{"formula": "Hf2CuZn6", "sg": "P-3m1", "case": "(0001) surface, 11.1 Å film", "xc": "HSE06", "density of states within about 0.2 eV of the Fermi level [states/eV per atom]": 0.654}